compound	space group	method	result
Ruddlesden-Popper SrLa$_2$Al$_2$O$_7$	I4/mmm, no. 139	the study of doping limits (r²SCAN, against HSE06's band edges)	n-type Fermi-level pinning position below the conduction band edge 0.13 eV; p-type Fermi-level pinning energy above the valence-band maximum 1.50 eV
aluminum telluride	Cc, no. 9	the study of doping limits (r²SCAN, against HSE06's band edges)	n-type Fermi-level pinning position below the conduction band edge 0.49 eV; p-type Fermi-level pinning energy above the valence-band maximum -0.17 eV; larger of the doping-limit offsets E$_C$ − E$_{lim}$(n) and E$_{lim}$(p) − E$_V$ 0.49 eV
Y2CI2	R-3m	the study of doping limits (r²SCAN+rVV10, against HSE06's band edges)	n-type Fermi-level pinning position below the conduction band edge -0.46 eV; p-type Fermi-level pinning energy above the valence-band maximum 0.84 eV
Cd$_3$ZnSe$_4$	I$\bar{4}$2m, no. 121	the study of doping limits (r²SCAN+rVV10, against HSE06's band edges)	n-type Fermi-level pinning position below the conduction band edge -0.70 eV; p-type Fermi-level pinning energy above the valence-band maximum -0.22 eV
Cd4TeSe3	Pmm2	the study of doping limits (r²SCAN+rVV10, against HSE06's band edges)	n-type Fermi-level pinning position below the conduction band edge -0.74 eV; p-type Fermi-level pinning energy above the valence-band maximum -0.19 eV
γ-tellurium dioxide	P2$_1$2$_1$2$_1$, no. 19	the study of doping limits (r²SCAN, against HSE06's band edges)	n-type Fermi-level pinning position below the conduction band edge 1.20 eV
diindium pentatelluride(II)	-	the study of doping limits (r²SCAN+rVV10, against HSE06's band edges)	n-type Fermi-level pinning position below the conduction band edge 0.29 eV
LaIn$_3$S$_6$	P2$_1$/m, no. 11	the study of doping limits (r²SCAN+rVV10, against HSE06's band edges)	n-type Fermi-level pinning position below the conduction band edge -0.02 eV
B1 lead sulfide	-	the study of doping limits (r²SCAN, against HSE06's band edges)	n-type Fermi-level pinning position below the conduction band edge -0.195 eV; p-type Fermi-level pinning energy above the valence-band maximum -0.48 eV
Ag2MoO4	P-1	the study of doping limits (r²SCAN, against HSE06's band edges)	n-type Fermi-level pinning position below the conduction band edge 1.00 eV; p-type Fermi-level pinning energy above the valence-band maximum 0.96 eV; lower of the n-type and p-type doping limits 0.96 eV
Nd$_3$Si$_6$N$_{11}$	P4bm, no. 100	the study of doping limits (r²SCAN, against HSE06's band edges)	n-type Fermi-level pinning position below the conduction band edge 0.49 eV; p-type Fermi-level pinning energy above the valence-band maximum 0.89 eV
CaGe2O5	P-1	the study of doping limits (r²SCAN, against HSE06's band edges)	n-type Fermi-level pinning position below the conduction band edge 0.19 eV; p-type Fermi-level pinning energy above the valence-band maximum 1.13 eV